[PBEsol] wurtzite Al0.67Sc0.33N with Zn on 2.08% of the cation sites and Ti on 2.08% of the cation sites, stress-free, one quasi-random Al30Sc16TiZnN48 cell, uniform polarization reversal through the layered hexagonal structure (remark: not checked against measurements): energy barrier for polarization reversal = 44.5 meV per formula unit, reaction energy of polarization switching, E_final − E_initial, without dopant rearrangement = 7.3 meV per formula unit, spontaneous polarization P_s (half the switched charge along c) = 106.5 μC/cm2
[LAK ΔSCF on r2SCAN geometries] amorphous In-Zn-O with In:Zn = 5:1, O atom (neighbours In at 2.06 Å (which has 6 O), In at 2.09 Å (5 O), In at 2.11 Å (6 O); 2.67 Å from the defect) at an O vacancy with one H 3.7 Å away (charge -1; as H on metal; the missing O was bonded to 3 In; the metals nearest to the vacant site are In at 1.9 Å, In at 2.0 Å, In at 2.4 Å, In at 2.7 Å and Zn at 4.0 Å) (remark: not checked against measurements; a learned potential made the glass; the structure isn't a minimum in HSE06; it may ionize in a larger cell; metals trap two of the electrons, and in HSE06 such forms are almost never as stable as charge +1; without the cell's charged background, about 0.2 eV higher per unit of positive charge): E_B(O 1s) − ⟨E_B(O 1s, defect-free film)⟩ = -0.95 eV
[HSE06 on r2SCAN geometries] amorphous In-Zn-O with In:Zn = 1:1, O atom (of a hydroxyl; neighbours Zn at 1.99 Å (which has 4 O), Zn at 2.02 Å (5 O), Zn at 2.08 Å (4 O); H at 0.985 Å; 0.99 Å from the defect) at interstitial H (charge -1; as a hydroxyl; nearest metals In at 2.2 Å, Zn at 2.3 Å, Zn at 2.3 Å, Zn at 2.5 Å and Zn at 2.8 Å) (remark: such values missed their lab check; a learned potential made the glass; it may ionize in a larger cell; metals trap two of the electrons, and in HSE06 such forms are almost never as stable as charge +1): ¹⁷O quadrupole coupling constant (C_Q) = -5.02 MHz, η_Q = 0.31
[ωB97M-V/SMD//B3LYP-D4] the aqueous cleavage of the Sn-O bond of Sn(CH3)2(OH)-OSn(OH)2CH3 (a cluster model of a tin-oxo resist) by water, 3 further explicit waters, in pure water, hydrolysis (remark: this method missed its lab check; rough, as its top isn't a saddle; the metal has fewer neighbors than in many solids, so may react far more easily than its film; the metal may hold too few waters; ωB97M-V's barriers on metals are below measured ones; forms with a further bridge, which can be much lower, were left out): in vacuo electronic energy contribution to the free energy of activation at 25 °C = 67.2 kJ/mol, continuum solvation contribution to the Gibbs energy of activation at 25 °C = -33.5 kJ/mol, ZPE correction to the activation free energy at 25 °C = -5.0 kJ/mol, thermal enthalpy contribution to ΔG‡ at 25 °C = 0.0 kJ/mol, −TΔS‡ at 25 °C = -2.4 kJ/mol
[ωB97X-D3(BJ)] exchange reaction MoOCl3(g) + Al(C2H5)3(g) → MoO(C2H5)Cl2(g) + Al(C2H5)2Cl(g): r(Mo–C) for the bond formed in the first product = 2.08 angstrom, Mayer bond order between the newly bonded Mo and C atoms in the first product = 1.09, net atomic charge of Mo in the first product by Hirshfeld partitioning = 0.74 e, r_Al–Cl (new bond in product 2) = 2.11 angstrom, MBO of the newly formed Al–Cl bond in product 2 = 1.14, Hirshfeld charge of the aluminum atom in the second product = 0.56 e
[r2SCAN+rVV10 on r2SCAN geometries] single interstitial Mo atom in a-SrTiO3, energetically preferred site of each cell, arithmetic mean over cells (remark: not checked against measurements; a learned potential made the glass): (5+/6+) defect level above the top of the valence band = 1.05 eV, (4+/5+) defect level above the top of the valence band = 1.60 eV, (3+/4+) defect level above the top of the valence band = 2.12 eV, (0/3+) defect level above the top of the valence band = 2.86 eV
[ωB97X-D3(BJ)] transition state of the gas-phase reaction Ru(cyclo[CHCHCHCHN])(EtCp) + Si(NH2)4 → Ru(cyclo[CHCHCHCHN])(NH2) + Si(NH2)3(cyclo[C(CH2CH3)CHCHCHCH]), singlet path, step 1 of 2; second reactant: a molecular model of an amino group; surface modeled: silicon nitride: absolute value of the imaginary frequency = 90 1/cm, overall charge on the first reactant's atoms by Hirshfeld (stockholder) partitioning = 0.15 e
[RPBE//rev-vdW-DF2] the reaction Ni(iPr-dad)2* → Ni(CH3CH(CH3)NCHCHNC(CH3)CH3)(iPr-dad)* + H* on Ni/Si-terminated NiSi(111) precovered with 3.9 CH3 per nm², 1.54 nm² cell, iPr-dad: 1,4-diisopropyl-1,4-diazabutadiene (remark: any barrier to entering the layer is left out): E_TS relative to the gas-phase reactant = 2.09 eV
[r2SCAN on r2SCAN+rVV10 geometries] vitreous TiO2, reaction Ti-O + HBr → Ti-Br + H-O of one molecule with one Ti-O bond, one bond selected for low TS and product energies, r = 2.08 Å, CN(attacked Ti) = 5 O, CN(leaving O) = 2 Ti, angle at the leaving atom 143° (remark: the same calculation in r2SCAN+rVV10 missed its lab check on reaction energies; a learned potential made the glass; other bonds change too; the search is unsure in glasses with a metal; the molecule falls apart with no barrier; the attacked bond doesn't fully break): product-state energy with the free molecule plus empty glass as the zero of energy (negative = more stable) = -0.05 eV
[PW6B95-D3(BJ)//ωB97X-D3(BJ)] the gas-phase ligand exchange Ga(CH3)2F + Al(CH3)3 → Ga(CH3)3 + Al(CH3)2F (remark: not checked against measurements): heat of reaction ΔH at 298 K = -68.8 kJ/mol
[HSE06-D3(BJ)//r2SCAN+rVV10] CuCl(110), reaction Cu* + Cl* + H2O(g) → Cu vacancy + Cu(OH)(g) + HCl(g) at a top Cu atom (originally bonded to 3 Cl), 1.60 nm² cell (remark: r2SCAN+rVV10 missed its lab check on which materials etch; the whole slab distorted, so it may not be the real surface): overall reaction energy per removed atom = 4.34 eV
[rev-vdW-DF2] a-InGaZnO4 (6.9 OH/nm²), band of the bend of OH bonded to two Zn (the lower in wavenumber of 2 such; one mode per cell) at the reacting site before the step O-H* + O-SiH2(NHtBu)* → (O)2SiH2* + tBuNH2 (earlier: SiH2(NHtBu)2 binds at O-H and loses NHtBu as tBuNH2), in-plane cell area of 1.2 nm² (remark: such values missed their lab check in r2SCAN+rVV10; one small patch, and a learned potential made the glass; less sure, as it couples to atoms that were held): harmonic vibrational wavenumber ν̃ = 740 1/cm
[r2SCAN] 3C-SiC, v_C, total spin moment of 0 μB in the +2 charge state and 1 μB in the +1 charge state (remark: such barriers missed their lab check, and real ones can be far lower): E_b,p (classical, CC diagram, q = +1 before capture) = 0.26 eV
[HSE06] Si_2O≡Si dangling bond near the Si(001)/HfSiO4 interface, 0.7 Å into the Si from interface 1, the upper (001) face of Si against HfSiO4, total charge 0, reaction: Si• + H2O → Si-OH + H (remark: one path at one site in one model; the released atom ends up bonded, not free; more than one step, with one saddle converged; not checked against measurements): back-reaction barrier, E_b,rev = 0.97 eV
[r2SCAN+rVV10] Zn/Sn co-substituted wurtzite GaN with cation-site fractions of 25% Zn and 25% Sn, σ = 0, single SQS configuration, Ga24Zn12Sn12N48 (remark: not checked against measurements; the gap is narrow, which makes responses unsure): low-frequency dielectric constant for E ⊥ c, clamped cell = 11.99, low-frequency dielectric constant for E ∥ c, clamped cell = 13.33
[PBEsol] Li diffusion along the coincident-site Rh(111)/Al2O3(0001) heterointerface (Al-terminated α-Al2O3), 3:1 heterointerface supercell, azimuthal angle 30°, misfit strain of -2.2% and -2.2% accommodated in Al2O3 (remark: the same calculation in r2SCAN missed its lab check; an idealized interface; the cell's two interfaces act on each other across the thin layer): segregation energy referenced to the solute's lowest-energy site in bulk Rh (negative values favor segregation) = -0.80 eV
[LAK on r2SCAN geometries] amorphous In-Ga-Zn oxide (In:Ga:Zn = 5:1:6), O atom (bonded to 3 In and 1 Zn at 2.19 to 2.27 Å), defect-free, quenched sample 7 (remark: such values missed their lab check; a learned potential made the glass): ¹⁷O quadrupole coupling constant (C_Q) = 2.79 MHz
[transition-state theory on PBEsol] lone palladium adatom at a close-packed Pd(100) step (remark: the same calculation in r2SCAN+rVV10 missed its lab check on barriers): rate constant k(25 °C) per path for terrace hops = 0.024 s⁻¹, rate constant k(100 °C) per path for terrace hops = 16 s⁻¹, rate constant k(250 °C) per path for terrace hops = 27000 s⁻¹, rate constant k(400 °C) per path for terrace hops = 1.6e+06 s⁻¹
[r2SCAN] interstitial H near the SiO2/Si0.75Ge0.25(110) interface, with the Si0.75Ge0.25 strained to Si, Si0.75Ge0.25, 0.3 Å from interface 1, bonding to Si: 2 at charge +1, 1 at charge -1 (remark: one site in one model; a metastable level in HSE06; its rebonding leaves an atom further out short of a bond; the same calculation in HSE06 missed its lab check): (+1/0) charge transition level above the VBM of Si0.75Ge0.25 = 0.52 eV, (0/-1) charge transition level above the VBM of Si0.75Ge0.25 = 0.04 eV
[DD-PBE0 on HSE06 geometries] α-Al2O3, C_O–Mg_Al, charge 0, spin 1/2, about C1 symmetry, nucleus: Mg with 5 O at 1.94 to 2.17 Å, part of the defect, 2.44 Å from the atom with the most spin (remark: the isotropic part lacks core polarization): isotropic part of the ²⁵Mg hyperfine tensor = -1.92 MHz, ²⁵Mg axial hyperfine parameter b (A∥ = a + 2b) = -0.97 MHz
[r2SCAN] amorphous In-Ga-O with In:Ga = 2:1, O atom (neighbours Ga at 2.00 Å (which has 5 O), In at 2.03 Å (5 O), In at 2.22 Å (6 O); 2.71 Å from the defect) at an O vacancy (charge 0; the missing O was bonded to 2 In and 1 Ga; nearest metals In at 1.7 Å, Ga at 1.9 Å, In at 2.4 Å, In at 3.4 Å and In at 3.4 Å) (remark: not checked against measurements; a learned potential made the glass; it may ionize in a larger cell; with the core hole its sign may differ): initial-state O 1s binding energy relative to the average for oxygen in the defect-free film = -0.33 eV, O 1s binding energy shift without final-state effects, relative to the same atom in the absence of the defect = 0.42 eV
[PBEsol] o-HfO2 (Pca2_1) anion-doped with Se on 1.56% of the anion sublattice, mechanically free Hf32O63Se cell, single-domain switching by way of Pbcm, oxygen traversing the cation layers (remark: not checked against measurements): energy barrier for polarization reversal = 144.8 meV per formula unit, reaction energy of polarization switching, E_final − E_initial, without dopant rearrangement = 0.1 meV per formula unit, spontaneous polarization P_s (half the switched charge along c) = 64.7 μC/cm2
[optB86b-vdW on r2SCAN geometries] VN (space group P-6m2, #187), beryllium diffusing by the vacancy mechanism, N sublattice, paired with V_N, rich limits at the elemental references or the onset of spontaneous vacancy formation, other compounds not considered (remark: the same calculation in r2SCAN missed its lab check; a structure wasn't relaxed in its final electronic state; diffusion in real samples may be far faster): activation energy for diffusion including vacancy formation in the vanadium-rich limit = 3.16 eV, activation energy for diffusion including vacancy formation in the nitrogen-rich limit = 5.89 eV
[r2SCAN+rVV10] amorphous SiO2 with 1.4 free OH per nm², etch step (*O)Si(OH)3 + H2O(g) → *OH + Si(OH)4(g) (H2O breaking the last Si-O back bond; once the site has reacted with 2 H2O), at the Si that starts bonded to O at 1.61, O at 1.63, O at 1.63 and O at 1.63 Å, whose 1.63 Å bond breaks, 1.45 nm² cell (remark: one patch of a glass that a learned potential made; one site of one small amorphous model; the reference surface relaxed to a lower form; the surface is metastable, as it has a lower form): ZPE correction to the activation energy from the adsorbed state = -0.05 eV, ZPE correction to the transition-state energy relative to the separated reactants = 0.05 eV, change in zero-point energy upon adsorption, before reaction = 0.1 eV, ΔZPE of reaction (isolated reactants to isolated products) = 0.00 eV